Simulation summary

r²SCAN+rVV10 gives the reaction Mo(CO)5* + H2 → Mo(CO)4(H2)* + CO on methylated amorphous SiO2 (a model of SiOCH), with 2.8 Si-CH3 and 1.4 OH per nm², carrying the product of Mo(CO)6 → Mo(CO)5* + CO (simulation cell cross-section 1.45 nm²) (remark: not checked against measurements; one patch of a glass that a learned potential made; the slab may have a lower form) a final-state energy with products adsorbed, relative to reactants at infinite separation of 0.99 eV, a ΔE$_{rxn}$ (separated reactants → separated products) of 1.22 eV and an energy required to desorb the gaseous product of 0.22 eV.
transition-state theory on rev-vdW-DF2//r²SCAN+rVV10 gives tris(acetylacetonato)rhodium adsorbed on clean Ru(0001) (simulation cell cross-section 1.57 nm²) (remark: this method missed its lab check on desorption; crowded by its periodic images; the adsorbed molecule has a nearly broken bond) an Arrhenius activation energy of molecular desorption at 250 °C of 3.66 eV, a log10 of the first-order rate constant for molecular desorption in s⁻¹ at 150 °C of -21.1, a log10 of the first-order rate constant for molecular desorption in s⁻¹ at 250 °C of -12.7, a log10 of the first-order rate constant for molecular desorption in s⁻¹ at 350 °C of -7.1 and a log10 of the first-order rate constant for molecular desorption in s⁻¹ at 450 °C of -3.0.
transition-state theory on r²SCAN+rVV10 predicts that trimethylgallium adsorbed on a full inhibitor layer of butanethiol (bound by BuSH → C4H9S* + ½ H2; 5.6 per nm²) on TiN(100) (clean surface) (1.78 nm² supercell, gas pressure 10 Pa) (remark: not checked against measurements; its electronic state is in doubt; the reference layer relaxed to a lower form; with estimated vibrations) has a lg θ$_{eq}$ for molecular adsorption at 250 °C, with no reactions considered of -9.2.
transition-state theory on rev-vdW-DF2//r²SCAN+rVV10 gives the reaction C7H18NO2Si* → C3H8N* + C4H10O2Si* at a full inhibitor layer of (3-aminopropyl)triethoxysilane (bound by APTES → SiC7H18NO2* + C2H5O*; 1.3 per nm²) on bare W(110) (1.48 nm² cell) (remark: r2SCAN+rVV10 missed its lab check on layers' densities and losses; faster ways of decomposing weren't searched; the product can fall back, so it assumes a further step that takes 1 s; the products may lie far above their lowest places; with estimated vibrations) a common logarithm of the net per-site reaction rate in s⁻¹ at 150 °C, competition from other reactions ignored of -0.6, a common logarithm of the net per-site reaction rate in s⁻¹ at 250 °C, competition from other reactions ignored of -0.6, a common logarithm of the net per-site reaction rate in s⁻¹ at 350 °C, competition from other reactions ignored of -0.5 and a common logarithm of the net per-site reaction rate in s⁻¹ at 450 °C, competition from other reactions ignored of -0.5.
transition-state theory on r²SCAN+rVV10 gives H2 adsorbed on a-HfO$_{2}$:OH (6.7 per nm²) with Mo(cht)(CO)$_{2}$* from the Mo(cht)(CO)$_{3}$ → Mo(cht)(CO)$_{2}$* + CO step (1.19 nm² supercell, gas pressure 10 Pa) (remark: not checked against measurements; one patch of a glass that a learned potential made; the precursor's own reaction is doubtful; the reference surface relaxed to a lower form) a lg θ$_{eq}$ for molecular adsorption at 250 °C, with no reactions considered of -8.0.
transition-state theory on optB88-vdW//r²SCAN+rVV10 gives the reaction [C3H7O]* + Ru(EtCp)2 → EtCp* + [C3H7O]Ru(EtCp) (Ru(EtCp)2 = bis(ethylcyclopentadienyl)ruthenium) at a full inhibitor layer of isopropanol (bound by iPrOH → C3H7O* + ½ H2; 3.4 per nm²) on clean Cu(111) (1.48 nm² supercell, gas pressure 10 Pa) (remark: not checked against measurements; a lower path may exist; an inhibitor lifts off the surface, over an unknown barrier; from a constrained structure, not a true saddle; includes a rearrangement of the surface; the products lie above the transition state; the top may be a constrained point on the way into the layer; with estimated vibrations) a log10 of the rate constant from the adsorbed state in s⁻¹ at 250 °C of -5.5.
transition-state theory on optB88-vdW//r²SCAN+rVV10 predicts that tricarbonyl(trimethylenemethane)ruthenium adsorbed on a full inhibitor layer of aniline (bound by aniline + OH* → C6H6N* + H2O; 2.7 per nm²) on a-MoO$_{3}$ with 4.1 OH/nm² (Mo native oxide model) (1.46 nm² supercell, gas pressure 10 Pa) (remark: not checked against measurements; one patch of a glass that a learned potential made; with estimated vibrations) has a lg θ$_{eq}$ for molecular adsorption at 250 °C, with no reactions considered of -4.6.
r²SCAN+rVV10 gives the reaction C6H17N2Si* + H2O → SiMe2(NMe2)2 + OH* at a full inhibitor layer of bis(dimethylamino)dimethylsilane (bound by SiMe2(NMe2)2 → SiC6H17N2* + ½ H2; 1.2 per nm²) on clean Pt(111) (simulation cell cross-section 1.67 nm²) a ZPE(TS) − ZPE(separated reactants) of -0.08 eV.